crystal	symmetry	method	incompressibility [GPa]
ZrRuB2	Pnma, no. 62	r2SCAN meta-GGA	244
MgPt4Hg3	I4/mmm, no. 139	r2SCAN meta-GGA	159
ZnGa2S4	P-42m	GGA-PBEsol	55
MgW2MoN6	P1, no. 1	r2SCAN meta-GGA	197
NaFe3O5	Pnnm, no. 58	r2SCAN+U	133
Ga3SbSe3	R3m	r2SCAN+rVV10	49
U2Co2Al	P4/mbm, no. 127	r2SCAN meta-GGA	109
SrAcFe3O7	P2_1, no. 4	r2SCAN+U	95
Na2LaTi2RuO9	P-3c1, no. 165	r2SCAN+U	177
LiFeGeO4	Pc, no. 7	r2SCAN+U	54
CoFe2In3AlO10	R3m, no. 160	r2SCAN+U	186
LaCr2Th2N6	I4/mmm, no. 139	GGA-PBEsol	205
LiTlBr4	P2_1/c, no. 14	r2SCAN+rVV10	14
FeIr4Al2B	Amm2	r2SCAN meta-GGA	257
FeCoGa2	P4/mmm, no. 123	r2SCAN meta-GGA	148
Ti3N	P-31c, no. 163	r2SCAN meta-GGA	157
Co2NiCu6	P-3m1, no. 164	r2SCAN meta-GGA	178
TmScCr4Si4	P4/mmm	r2SCAN meta-GGA	105
KGaH4	Pnma, no. 62	r2SCAN meta-GGA	13
Na2MgSc2Te5	C2/m, no. 12	r2SCAN+rVV10	40
TiTaMoAu	P4/nmm, no. 129	r2SCAN meta-GGA	196
In4C4PH12F13	R3m, no. 160	r2SCAN meta-GGA	62
Ca3AsP	R3c, no. 161	r2SCAN meta-GGA	42
ThWN3	Pnma, no. 62	r2SCAN meta-GGA	276
Be2V(PO4)2	P2_1/c, no. 14	r2SCAN+U	109
MoSi2-type FeAl2	-	r2SCAN meta-GGA	126
Mo2OBr2	C2/m, no. 12	r2SCAN+U+rVV10	33
KP3I4	P-1, no. 2	r2SCAN meta-GGA	9
KFe(HAsO4)(H2AsO4)2·H2O	Pc	r2SCAN+U+rVV10	41
Sr2CrMn2P2O2	I4/mmm	r2SCAN meta-GGA	74
Rb7Li5Cd3Mn2Fe2Se14	C2	r2SCAN+rVV10	27
Cr2ZnN	P6_3/mmc, no. 194	r2SCAN meta-GGA	134